Calculated properties

When the (100) surface of RhAsO4 in I41md is calculated with r²SCAN+rVV10, the surface energy is 1.2 J/m². When cubic BaAlAc3Te3(1 0 0) surface in Pm-3m, no. 221 is calculated with r²SCAN+rVV10, the surface energy is 0.6 J/m². When D8m W5Si3(1 0 0) surface is calculated with DFT-r2SCAN, the surface energy is 2.5 J/m². When hexagonal LiBaPt(0001) surface in P63/mmc, no. 194 is calculated with DFT-PBE, the surface energy is 0.5 J/m². When orthorhombic Ba2ScRh3(0 0 1) surface in Immm, no. 71 is calculated with DFT-r2SCAN, the surface energy is 0.2 J/m². When the (20-21) surface of LiRh6As4 in P-6m2 is calculated with DFT-r2SCAN, the surface energy is 1.3 J/m². We ran DFT-r2SCAN on orthorhombic Pr2FeCoSi6(1 1 1) surface in Amm2, no. 38 (nonmagnetic calculation) and found that its surface energy is 1.5 J/m². We ran DFT-PBE on cubic AcIr2(1 1 1) surface in Fd-3m, no. 227 (alternative slab cut) and found that its surface energy is 1.4 J/m². We ran DFT-r2SCAN on monoclinic AcThB2C2(1 1 -1) surface in P2/m, no. 10 and found that its surface energy is 0.8 J/m². We ran DFT-r2SCAN on orthorhombic PdAl12(0 6 1) surface in Cmmm, no. 65 and found that its surface energy is 1.0 J/m². We ran r²SCAN+rVV10 on the (11-20) surface of KAlPH in P3m1 and found that its surface energy is 0.7 J/m². We ran r²SCAN+rVV10 on the (0001) surface of LiRaPt2Al2 in P-3m1 (another cut) and found that its surface energy is 1.1 J/m². When tetragonal ZrGa(1 1 0) surface in I41/amd, no. 141 is calculated with DFT-r2SCAN, the surface energy is 1.8 J/m². We ran r²SCAN+rVV10 on orthorhombic K2PtPb(1 0 0) surface in Cmcm, no. 63 and found that its surface energy is 0.1 J/m². We ran DFT-PBE on cubic AcSb(1 0 0) surface in Fm-3m, no. 225 and found that its surface energy is 0.5 J/m². When rhombohedral Sr2Ir3Ga(0001) surface in R-3m, no. 166 (alternative slab cut) is calculated with DFT-r2SCAN, the surface energy is 0.9 J/m². We ran DFT-r2SCAN on monoclinic Ba2Pd2In(2 0 -1) surface in C2/c, no. 15 and found that its surface energy is 0.6 J/m². When orthorhombic TlF(1 0 1) surface in Pbcm, no. 57 is calculated with r²SCAN+rVV10, the surface energy is 0.3 J/m². We ran r²SCAN+D4 on rhombohedral Cu2HfBr6(11-23) surface in R-3, no. 148 and found that its surface energy is 0.1 J/m². When the (21-30) surface of Ba2NiSi3 in P-62m (no spin) is calculated with DFT-r2SCAN, the surface energy is 0.9 J/m². We ran DFT-PBE on hexagonal ZrMoP(10-10) surface in P-62m, no. 189 and found that its surface energy is 2.2 J/m². We ran DFT-r2SCAN on the (110) surface of potarite (PdHg) in P4/mmm and found that its surface energy is 0.9 J/m². We ran r²SCAN+rVV10 on tetragonal Y2RuGa(0 0 1) surface in P4/mmm, no. 123 and found that its surface energy is 1.5 J/m². When the (11-20) surface of Zr2GaC in P63/mmc is calculated with r²SCAN+rVV10, the surface energy is 2.2 J/m². We ran DFT-r2SCAN on orthorhombic BaY2MgO5(0 1 3) surface in Immm, no. 71 and found that its surface energy is 1.1 J/m². We ran DFT-r2SCAN on the (-12-11) surface of WMo7N12 in P1 and found that its surface energy is 2.7 J/m². We ran DFT-r2SCAN on cubic Li2MgPb(1 1 0) surface in Fm-3m, no. 225 and found that its surface energy is 0.6 J/m². When the (100) surface of HfRh3B in Pm-3m is calculated with r²SCAN+rVV10, the surface energy is 2.6 J/m². When orthorhombic PdAu(1 0 0) surface in Pmma, no. 51 is calculated with DFT-r2SCAN, the surface energy is 1.2 J/m². We ran DFT-r2SCAN on trigonal Hg3Te2(11-22) surface in P-3m1, no. 164 and found that its surface energy is 0.0 J/m². When the (101) surface of La2Sb in I4/mmm is calculated with DFT-PBE, the surface energy is 0.9 J/m². When C54 TiGe2(1 0 1) surface in Fddd, no. 70 is calculated with DFT-r2SCAN, the surface energy is 1.4 J/m².